HfCr₂Al₅ (space group C2/m, No. 12)
functional: r²SCAN+rVV10
N(E) within ~0.4 eV of EF: 0.585 states/eV per atom

CoNi₃Si₈ (space group Fmmm, No. 69)
functional: LDA
N(E) within ~0.4 eV of EF: 0.192 states/eV per atom

Pt₂Al₃ (space group P3̄m1, No. 164), Na_Al (6-fold site), 1 out of 18
functional: rev-vdW-DF2
N(E) within ~0.4 eV of EF: 0.217 states/eV per atom

Suzuki-type Li₆FeCl₈
functional: AM05
remark: doubtful: the average over energy may be far from the value at the Fermi level itself, and can even change the other way
N(E) within ~0.4 eV of EF: 0.279 states/eV per atom

MoP₂ (space group Cmc2₁, No. 36), Ag_Mo, 1 out of 12
functional: HSE06
N(E) within ~0.4 eV of EF: 0.127 states/eV per atom

TiTa₅W₆ (space group C2/m, No. 12), V_Ta⁰ (site 2 of 3), 24-atom simulation cell
functional: HSE06
N(E) within ~0.4 eV of EF: 0.797 states/eV per atom

Nb₃Al₅ (space group P4/mmm, No. 123), Ge_Al (next to 6 Al and 6 Nb), 1 out of 20
functional: HSE06
N(E) within ~0.4 eV of EF: 0.354 states/eV per atom

SrLaTi₂O₆ (space group I4̄2m, No. 121), La_Sr⁰, 40-atom simulation cell
functional: AM05
N(E) within ~0.4 eV of EF: 0.324 states/eV per atom

C15 NbCr2 (space group Fd-3m), Pd substituting for Cr, 1 in 16
functional: PBEsol
N(E) within ~0.4 eV of EF: 1.132 states/eV per atom

Nb₃S₄ (space group P6₃/m, No. 176), La_Nb, 1 out of 12
functional: r²SCAN
N(E) within ~0.4 eV of EF: 0.345 states/eV per atom

Sr₃PtIn₃Sn₂ (space group P31m, No. 157)
functional: r²SCAN+rVV10
N(E) within ~0.4 eV of EF: 0.380 states/eV per atom

TaCuAl₆ (space group P4/mmm, No. 123), V_Cu⁰, 32-atom simulation cell
functional: r²SCAN
N(E) within ~0.4 eV of EF: 0.489 states/eV per atom

IrNi₅ (space group C2/m, No. 12), V_Ni⁰ (site 2 of 3), 36-atom simulation cell
functional: r²SCAN
N(E) within ~0.4 eV of EF: 1.076 states/eV per atom
spin polarization ratio near the Fermi energy: -60.15 %
total spin magnetic moment of the cell: 28.39 μ_B
maximum local spin moment: 0.944 μ_B

NbMnRh₆ (space group P4/mmm, No. 123), Rh_Mn⁰, 32-atom simulation cell
functional: r²SCAN
N(E) within ~0.4 eV of EF: 0.883 states/eV per atom
spin polarization ratio near the Fermi energy: 11.57 %
total spin magnetic moment of the cell: 12.83 μ_B
maximum local spin moment: 4.014 μ_B

LaCu₂Bi₂S₂O₄ (space group I4/mmm, No. 139)
functional: MS-PBEl
N(E) within ~0.4 eV of EF: 0.363 states/eV per atom

Pt₂Ni₂GeSi (space group P4mm, No. 99), Ni_Pt⁰ (next to 1 Ge, 4 Ni, 4 Pt and 4 Si), 24-atom simulation cell
functional: mBEEF
N(E) within ~0.4 eV of EF: 0.225 states/eV per atom

PbPdO₂ (space group Imma, No. 74), Pb_Pd⁰, 32-atom simulation cell
functional: MS-PBEl
remark: doubtful: the average over energy may be far from the value at the Fermi level itself, and can even change the other way
N(E) within ~0.4 eV of EF: 0.068 states/eV per atom

Pt₂CuAl (space group Pmmm, No. 47)
functional: HSE03
N(E) within ~0.4 eV of EF: 0.203 states/eV per atom

Sc₂Fe₃Si (space group P6₃/mmc, No. 194), Ge_Si, 1 out of 6
functional: r²SCAN
N(E) within ~0.4 eV of EF: 0.727 states/eV per atom
spin polarization ratio near the Fermi energy: -38.44 %
total spin magnetic moment of the cell: 31.83 μ_B
maximum local spin moment: 2.417 μ_B

Ca₃Cu₂Ni₂As₄ (space group P3̄m1, No. 164), Ti_Ca (next to 6 As and 6 Cu), 1 out of 9
functional: PBEsol
N(E) within ~0.4 eV of EF: 0.467 states/eV per atom
spin polarization ratio near the Fermi energy: 13.49 %
total spin magnetic moment of the cell: 0.898 μ_B
maximum local spin moment: 0.803 μ_B

In (space group I4/mmm), Nb substituting for In, 1 in 32
functional: HSE06
N(E) within ~0.4 eV of EF: 0.405 states/eV per atom

shandite-type Pd₃Tl₂S₂
functional: HSE12
N(E) within ~0.4 eV of EF: 0.352 states/eV per atom

perovskite NaOsO₃
functional: r²SCAN
N(E) within ~0.4 eV of EF: 0.607 states/eV per atom

Pd₅Cu₂Sb (space group Fmmm, No. 69), Pb_Sb, 1 out of 4
functional: r²SCAN+SOC
N(E) within ~0.4 eV of EF: 0.478 states/eV per atom